Calculated properties

* a-InGaZnO (In:Ga:Zn = 1:1:2), Zn atom (bonded to 4 O; 3.09 Å from the defect) at an O vacancy holding one H (charge +1; as H on metal; the missing O was bonded to 2 Ga and 1 Zn; nearest metals Ga at 1.8 Å, Zn at 2.2 Å, Ga at 2.9 Å, Zn at 3.1 Å and Zn at 3.2 Å): LAK on r2SCAN geometries (remark: such values missed their lab check; a learned potential made the glass; includes a lasting rearrangement of the glass) ⁶⁷Zn quadrupole coupling constant (C_Q) -16.0 MHz
* amorphous InGaZnO4, Zn atom (with a share of the trapped electrons; neighbours O at 1.97 and 2.03 Å; nearest metal Zn at 2.47 Å; 1.23 Å from the defect) at an O vacancy with one H 2.7 Å away (charge -1; as H on metal; the missing O was bonded to 1 In and 2 Zn; the metals nearest to the vacant site are Zn at 1.2 Å, Zn at 1.8 Å, In at 2.3 Å, Ga at 2.9 Å and Ga at 2.9 Å): HSE06 on r2SCAN geometries (remark: such values missed their lab check; a learned potential made the glass; metals trap two of the electrons, and in HSE06 such forms are almost never as stable as charge +1) ⁶⁷Zn quadrupole coupling constant (C_Q) 41.3 MHz, asymmetry parameter of the nuclear quadrupole interaction 0.16
* non-crystalline In-Zn oxide of metal composition In:Zn = 1:1, Zn atom (bonded to 4 O; 2.89 Å from the defect) at an O vacancy (charge 0; the missing O was bonded to 1 In and 3 Zn; nearest metals In at 1.5 Å, Zn at 1.9 Å, Zn at 2.2 Å, Zn at 2.9 Å and Zn at 3.3 Å): HSE06 on r2SCAN geometries (remark: such values missed their lab check; a learned potential made the glass) ⁶⁷Zn quadrupole coupling constant (C_Q) 47.9 MHz
* non-crystalline In-Zn oxide of metal composition In:Zn = 1:3, Zn atom (bonded to 4 O; 2.64 Å from the defect) at an O vacancy holding one H (charge -1; as H on metal; the missing O was bonded to 2 In and 1 Zn; nearest metals Zn at 1.9 Å, In at 2.1 Å, In at 2.2 Å, Zn at 2.6 Å and Zn at 2.9 Å): HSE06 on r2SCAN geometries (remark: such values missed their lab check; a learned potential made the glass; it may ionize in a larger cell; metals trap two of the electrons, and in HSE06 such forms are almost never as stable as charge +1) ⁶⁷Zn quadrupole coupling constant (C_Q) 18.6 MHz
* amorphous In-Ga-Zn oxide (In:Ga:Zn = 5:1:6), Zn atom (bonded to 4 O; to 5 O without the defect; 3.87 Å from the defect) at an O vacancy holding one H (charge +1; as H on metal; the missing O was bonded to 2 In and 2 Zn; nearest metals Zn at 2.0 Å, In at 2.1 Å, In at 2.1 Å, Ga at 3.7 Å and Ga at 3.7 Å): r2SCAN meta-GGA (remark: such values missed their lab check; a learned potential made the glass; includes a lasting rearrangement of the glass) ⁶⁷Zn quadrupole coupling constant (C_Q) 25.6 MHz, asymmetry parameter of the nuclear quadrupole interaction 0.76
* a-InGaZnO (In:Ga:Zn = 5:1:3), Zn atom (neighbours O at 2.01, 2.03, 2.05, 2.08, 2.39 and 2.40 Å; nearest metal In at 3.11 Å; 3.78 Å from the defect) at an O vacancy (charge +2; the missing O was bonded to 2 In and 2 Zn; nearest metals Zn at 1.8 Å, Zn at 2.0 Å, In at 2.4 Å, In at 2.4 Å and Ga at 3.1 Å): LAK on r2SCAN geometries (remark: such values missed their lab check; a learned potential made the glass; includes a lasting rearrangement of the glass) ⁶⁷Zn quadrupole coupling constant (C_Q) 22.6 MHz, asymmetry parameter of the nuclear quadrupole interaction 0.70
* amorphous Ga-Zn oxide (Ga:Zn = 1:5), Zn atom (bonded to 4 O; 2.48 Å from the defect) at interstitial H (charge +1; as a hydroxyl; nearest metals Zn at 2.5 Å, Zn at 2.5 Å, Zn at 2.6 Å, Zn at 2.8 Å and Zn at 2.9 Å): LAK on r2SCAN geometries (remark: such values missed their lab check; a learned potential made the glass; includes a lasting rearrangement of the glass; the sign means little, as η is near 1) ⁶⁷Zn quadrupole coupling constant (C_Q) -14.8 MHz
* non-crystalline Ga-Zn oxide of metal composition Ga:Zn = 2:1, Zn atom (neighbours O at 1.92, 1.98 and 2.08 Å; H at 1.75 Å; nearest metal Zn at 2.95 Å; 1.75 Å from the defect) at an O vacancy with one H 3.0 Å away (charge -1; as H on metal; the missing O was bonded to 2 Ga and 2 Zn; the metals nearest to the vacant site are Ga at 1.1 Å, Ga at 1.7 Å, Zn at 2.5 Å, Ga at 3.2 Å and Zn at 3.4 Å): r2SCAN meta-GGA (remark: such values missed their lab check; a learned potential made the glass; metals trap two of the electrons; includes a lasting rearrangement of the glass) ⁶⁷Zn quadrupole coupling constant (C_Q) -20.7 MHz, asymmetry parameter of the nuclear quadrupole interaction 0.81
* a-InGaZnO (In:Ga:Zn = 1:3:6), Zn atom (bonded to 4 O; 3.07 Å from the defect) at interstitial H (charge -1; as H on metal; nearest metals Zn at 1.6 Å, Zn at 1.8 Å, Ga at 2.5 Å, Zn at 3.1 Å and Zn at 3.3 Å): HSE06 on r2SCAN geometries (remark: such values missed their lab check; a learned potential made the glass; usually not the lowest form at this charge) ⁶⁷Zn quadrupole coupling constant (C_Q) 23.9 MHz
* amorphous Ga-Zn oxide (Ga:Zn = 1:1), Zn atom (bonded to 5 O at 1.93 to 2.29 Å), defect-free, quenched sample 5: r2SCAN with semicore states (remark: such values missed their lab check; a learned potential made the glass; the sign means little, as η is near 1) ⁶⁷Zn quadrupole coupling constant (C_Q) -22.8 MHz
* non-crystalline In-Zn oxide of metal composition In:Zn = 2:1, Zn atom (neighbours O at 1.89, 2.06 and 2.08 Å; H at 1.74 Å; nearest metal Zn at 2.94 Å; 1.74 Å from the defect) at an O vacancy holding two H (charge +2; as one H on metal and a hydroxyl; the missing O was bonded to 1 In and 2 Zn; nearest metals Zn at 1.7 Å, In at 2.1 Å, Zn at 2.5 Å, In at 3.4 Å and In at 3.5 Å): r2SCAN meta-GGA (remark: such values missed their lab check; a learned potential made the glass) ⁶⁷Zn quadrupole coupling constant (C_Q) -16.4 MHz, asymmetry parameter of the nuclear quadrupole interaction 0.56
* non-crystalline In-Zn oxide of metal composition In:Zn = 1:2, Zn atom (bonded to 4 O; 3.99 Å from the defect) at an O vacancy holding two H (charge +2; as one H on metal and a hydroxyl; the missing O was bonded to 2 In and 1 Zn; nearest metals Zn at 1.9 Å, In at 2.0 Å, In at 2.0 Å, In at 3.2 Å and Zn at 3.9 Å): r2SCAN meta-GGA (remark: such values missed their lab check; a learned potential made the glass) ⁶⁷Zn quadrupole coupling constant (C_Q) 20.7 MHz, asymmetry parameter of the nuclear quadrupole interaction 0.65
* a-InGaZnO (In:Ga:Zn = 2:1:3), Zn atom (bonded to 4 O; 3.49 Å from the defect) at interstitial H (charge -1; as H on metal; nearest metals In at 1.8 Å, Ga at 1.9 Å, Zn at 2.5 Å, Zn at 3.2 Å and In at 3.3 Å): LAK on r2SCAN geometries (remark: such values missed their lab check; a learned potential made the glass; usually not the lowest form at this charge; includes a lasting rearrangement of the glass) ⁶⁷Zn quadrupole coupling constant (C_Q) -19.3 MHz
* non-crystalline In-Zn oxide of metal composition In:Zn = 1:5, Zn atom (bonded to 4 O; 2.44 Å from the defect) at an O vacancy holding two H (charge +2; as one H on metal and a hydroxyl; the missing O was bonded to 4 Zn; nearest metals Zn at 1.9 Å, Zn at 2.0 Å, Zn at 2.2 Å, Zn at 2.4 Å and Zn at 2.7 Å): LAK on r2SCAN geometries (remark: such values missed their lab check; a learned potential made the glass) ⁶⁷Zn quadrupole coupling constant (C_Q) -29.2 MHz
* a-InGaZnO (In:Ga:Zn = 3:2:1), Zn atom (bonded to 5 O; 3.54 Å from the defect) at an O vacancy holding one H (charge +1; as H on metal; the missing O was bonded to 1 In and 2 Ga; nearest metals Ga at 1.7 Å, Ga at 2.1 Å, In at 2.5 Å, Ga at 3.0 Å and Zn at 3.6 Å): HSE06 on r2SCAN geometries (remark: such values missed their lab check; a learned potential made the glass) ⁶⁷Zn quadrupole coupling constant (C_Q) 26.1 MHz
* non-crystalline Ga-Zn oxide of metal composition Ga:Zn = 1:2, Zn atom (bonded to 4 O; 3.43 Å from the defect) at an O vacancy holding one H (charge +1; as H on metal; the missing O was bonded to 1 Ga and 3 Zn; nearest metals Ga at 1.8 Å, Zn at 2.0 Å, Zn at 2.3 Å, Zn at 3.1 Å and Ga at 3.4 Å): r2SCAN meta-GGA (remark: such values missed their lab check; a learned potential made the glass; includes a lasting rearrangement of the glass) ⁶⁷Zn quadrupole coupling constant (C_Q) 20.8 MHz, asymmetry parameter of the nuclear quadrupole interaction 0.84
* a-InGaZnO (In:Ga:Zn = 1:3:2), Zn atom (bonded to 4 O at 1.91 to 2.12 Å), defect-free, quenched sample 6: LAK on r2SCAN geometries (remark: such values missed their lab check; a learned potential made the glass) ⁶⁷Zn quadrupole coupling constant (C_Q) 23.2 MHz
* non-crystalline In-Zn oxide of metal composition In:Zn = 5:1, Zn atom (bonded to 4 O; 3.96 Å from the defect) at an O vacancy (charge +2; the missing O was bonded to 3 In; nearest metals In at 2.2 Å, In at 2.4 Å, In at 2.7 Å, Zn at 2.9 Å and In at 3.4 Å): HSE06 on r2SCAN geometries (remark: such values missed their lab check; a learned potential made the glass) ⁶⁷Zn quadrupole coupling constant (C_Q) 21.0 MHz
* a-InGaZnO (In:Ga:Zn = 2:1:2), Zn atom (bonded to 4 O; 3.85 Å from the defect) at interstitial H (charge -1; as a hydroxyl; nearest metals In at 2.6 Å, In at 2.6 Å, Zn at 2.8 Å, In at 2.9 Å and Zn at 3.1 Å): r2SCAN meta-GGA (remark: such values missed their lab check; a learned potential made the glass; it may ionize in a larger cell; metals trap two of the electrons, and in HSE06 such forms are almost never as stable as charge +1) ⁶⁷Zn quadrupole coupling constant (C_Q) -24.2 MHz, asymmetry parameter of the nuclear quadrupole interaction 0.76